Q: What does the Boltzmann equation for a metal (on r2SCAN's electron-phonon coupling, with PBEsol's spin-orbit correction) give for Ti5Re4Al [P4/mmm]?
A: The electron λ_mfp (300 K, r2SCAN, any SOC correction applied) is 7.6 nm, the ρ_ph(300 K) is 18.60 micro-ohm cm, the r2SCAN square-wire resistivity ρ (w = 8 nm, T = 300 K, any SOC correction included) is 25.1 micro-ohm cm, the Drude relaxation time at 300 K (r2SCAN, with any spin-orbit correction) is 13.9 fs, the ratio of worst-direction to best-direction resistivity in r2SCAN, after any SOC correction is 4.82 and the electrical resistivity due to phonon scattering at 300 K in the direction of highest conductivity (r²SCAN plus any spin-orbit coupling correction) is 13.68 micro-ohm cm.

Task: estimate the the Boltzmann equation for a metal (on r2SCAN's electron-phonon coupling, with PBEsol's spin-orbit correction) result for Sc3HfN4 [#65].
Answer: electron λ_mfp (300 K, r2SCAN, any SOC correction applied) 17.1 nm, intrinsic (phonon-limited) resistivity ρ_e-ph at T = 300 K (r²SCAN plus SOC correction, if any) 10.18 micro-ohm cm, r2SCAN square-wire resistivity ρ (w = 8 nm, T = 300 K, any SOC correction included) 24.9 micro-ohm cm, Drude relaxation time at 300 K (r2SCAN, with any spin-orbit correction) 18.0 fs, ratio of worst-direction to best-direction resistivity in r2SCAN, after any SOC correction 1.03 and electrical resistivity due to phonon scattering at 300 K in the direction of highest conductivity (r²SCAN plus any spin-orbit coupling correction) 10.08 micro-ohm cm

Q: What does phonons alone in r2SCAN, at 300 K give for NdMgCu4 [#216]?
A: The electron λ_mfp (300 K, r2SCAN, any SOC correction applied) is 7.2 nm and the ρ_ph(300 K) is 20.00 micro-ohm cm.

Q: What does phonons alone in r2SCAN, at 300 K give for Ti4N5 [#87]?
A: The electron λ_mfp (300 K, r2SCAN, any SOC correction applied) is 2.9 nm and the intrinsic (phonon-limited) resistivity ρ_e-ph at T = 300 K (r²SCAN plus SOC correction, if any) is 78.27 micro-ohm cm.

Task: estimate the phonons alone in r2SCAN, at 300 K result for LiZr2Rh3 [#164].
Answer: electron λ_mfp (300 K, r2SCAN, any SOC correction applied) 17.7 nm and intrinsic (phonon-limited) resistivity ρ_e-ph at T = 300 K (r²SCAN plus SOC correction, if any) 10.41 micro-ohm cm

Task: estimate the the Boltzmann equation for a metal (on r2SCAN's electron-phonon coupling, with PBEsol's spin-orbit correction) result for Ta4NiGa [#124].
Answer: electron λ_mfp (300 K, r2SCAN, any SOC correction applied) 4.1 nm, ρ_ph(300 K) 74.80 micro-ohm cm, r2SCAN square-wire resistivity ρ (w = 8 nm, T = 300 K, any SOC correction included) 70.1 micro-ohm cm, Drude relaxation time at 300 K (r2SCAN, with any spin-orbit correction) 12.9 fs, ratio of worst-direction to best-direction resistivity in r2SCAN, after any SOC correction 1.84 and electrical resistivity due to phonon scattering at 300 K in the direction of highest conductivity (r²SCAN plus any spin-orbit coupling correction) 52.04 micro-ohm cm

Q: What does the Boltzmann equation for a metal (on r2SCAN's electron-phonon coupling, with PBEsol's spin-orbit correction) give for HfTiW4 [#216]?
A: The electron λ_mfp (300 K, r2SCAN, any SOC correction applied) is 17.0 nm, the ρ_ph(300 K) is 11.04 micro-ohm cm, the r2SCAN square-wire resistivity ρ (w = 8 nm, T = 300 K, any SOC correction included) is 30.7 micro-ohm cm, the Drude relaxation time at 300 K (r2SCAN, with any spin-orbit correction) is 21.5 fs, the ratio of worst-direction to best-direction resistivity in r2SCAN, after any SOC correction is 1.00 and the electrical resistivity due to phonon scattering at 300 K in the direction of highest conductivity (r²SCAN plus any spin-orbit coupling correction) is 11.04 micro-ohm cm.

Task: estimate the the Boltzmann equation for a metal (on r2SCAN's electron-phonon coupling, with PBEsol's spin-orbit correction) result for PdTe2 [P-3m1].
Answer: electron λ_mfp (300 K, r2SCAN, any SOC correction applied) 6.1 nm, intrinsic (phonon-limited) resistivity ρ_e-ph at T = 300 K (r²SCAN plus SOC correction, if any) 27.78 micro-ohm cm, r2SCAN square-wire resistivity ρ (w = 8 nm, T = 300 K, any SOC correction included) 44.4 micro-ohm cm, Drude relaxation time at 300 K (r2SCAN, with any spin-orbit correction) 7.2 fs, electrical resistivity anisotropy ratio (max/min) 1.19 and smallest principal value of the phonon-limited resistivity tensor at 300 K 26.33 micro-ohm cm